First-principles data

We ran r2SCAN+rVV10 on the (001) facet of PdNi₄Cu₄ (No. 139) (3.5 Å thick layer) (remark: doubtful: it includes the strain energy of another functional's geometry) and found that its surface energy σ is 2.25 J/m².
When the (10-10) surface of Sc2Pd4ZnIn (R-3m) (6.5 Å film) is calculated with PBEsol, the density of states within about 0.2 eV of the Fermi energy is 0.545 states/eV per atom.